We ran DD-PBE0 on HSE06 geometries on Ti substituting for Hf neighboring S substituting for O (TiHf–SO) in monoclinic HfO2 (P2_1/c) (q = -2, S = 1, 3-coordinate O site, mean O–Hf distance 2.08 Å, near-C1 symmetry) and found that its total hafnium spin population is 0.14 electrons, its total oxygen spin population is 0.27 electrons, its total sulfur spin population is 0.03 electrons and its total titanium spin population is 1.56 electrons.